Simulation summary

According to r2SCAN, In$_{2}$TeO$_{6}$ [Pnnm, orthorhombic] has an electron effective mass m$_{n}$* (density of states) of 0.30 m_0, an effective conduction band density of states (300 K) of 4.2e+18 per cm³, an energy offset of the second conduction band from the first of 2.51 eV, a hole effective mass m$_{h}$* of 4.6 m_0, a DOS effective mass m*$_{DOS}$ (holes) of 8.7 m_0 and a valence band effective density of states N$_{v}$ at 300 K of 6.4e+20 per cm³.

According to r2SCAN+rVV10, Sr$_{8}$AuP$_{5}$ [I$\bar{4}$, tetragonal] has an electron effective mass m$_{n}$* (density of states) of 6.8 m_0, an effective conduction band density of states (300 K) of 4.4e+20 per cm³, an energy offset of the second conduction band from the first of 0.10 eV, a hole effective mass m$_{h}$* of 1.7 m_0, a DOS effective mass m*$_{DOS}$ (holes) of 3.4 m_0 and a valence band effective density of states N$_{v}$ at 300 K of 1.6e+20 per cm³.

At the r2SCAN level, NaBe$_{2}$GaCl$_{6}$ [C2/c, monoclinic] shows an electron effective mass m$_{n}$* (density of states) of 4.4 m_0, an effective conduction band density of states (300 K) of 2.3e+20 per cm³, an energy offset of the second conduction band from the first of 0.24 eV, a hole effective mass m$_{h}$* of 7.9 m_0, a DOS effective mass m*$_{DOS}$ (holes) of 12 m_0 and a valence band effective density of states N$_{v}$ at 300 K of 1e+21 per cm³.

According to r2SCAN+U, Ce2Te4O11 [C2/c] has an electron effective mass m$_{n}$* (density of states) of 3.1 m_0, an effective conduction band density of states (300 K) of 1.4e+20 per cm³, an energy offset of the next same-spin conduction band of 0.00 eV, an energy offset to the CBM of the other spin channel of 0.06 eV, a DOS effective mass m*$_{DOS}$ (holes) of 16 m_0 and a valence band effective density of states N$_{v}$ at 300 K of 1.5e+21 per cm³.

At the r2SCAN level, LaCeAg$_{2}$O$_{2}$Te$_{2}$ [P4mm, tetragonal] shows an electron effective mass m$_{n}$* (density of states) of 6.5 m_0, an effective conduction band density of states (300 K) of 4.1e+20 per cm³, an energy offset of the next same-spin conduction band of 0.00 eV, a DOS effective mass m*$_{DOS}$ (holes) of 18 m_0, a valence band effective density of states N$_{v}$ at 300 K of 2e+21 per cm³ and a VB1–VB2 splitting in the spin channel of the VBM of 0.80 eV.

At the r2SCAN+rVV10 level, NaBaNbSe4 [P21/m] shows an electron effective mass m$_{n}$* (density of states) of 1.3 m_0, an effective conduction band density of states (300 K) of 3.6e+19 per cm³, an energy offset of the second conduction band from the first of 0.33 eV, a hole effective mass m$_{h}$* of 1.3 m_0, a DOS effective mass m*$_{DOS}$ (holes) of 2.7 m_0 and a valence band effective density of states N$_{v}$ at 300 K of 1.1e+20 per cm³.

At the r2SCAN level, ZnSO$_{4}$·H$_{2}$O [C2/c, monoclinic] shows an electron effective mass m$_{n}$* (density of states) of 0.50 m_0, an effective conduction band density of states (300 K) of 8.9e+18 per cm³, an energy offset of the second conduction band from the first of 2.05 eV, a hole effective mass m$_{h}$* of 2.4 m_0, a DOS effective mass m*$_{DOS}$ (holes) of 3.0 m_0 and a valence band effective density of states N$_{v}$ at 300 K of 1.3e+20 per cm³.

According to r2SCAN, monoclinic ZrO2 [P21/c] has an electron effective mass m$_{n}$* (density of states) of 2.9 m_0, an effective conduction band density of states (300 K) of 1.2e+20 per cm³, an energy offset of the second conduction band from the first of 0.26 eV, a hole effective mass m$_{h}$* of 2.5 m_0, a DOS effective mass m*$_{DOS}$ (holes) of 4.0 m_0 and a valence band effective density of states N$_{v}$ at 300 K of 2e+20 per cm³.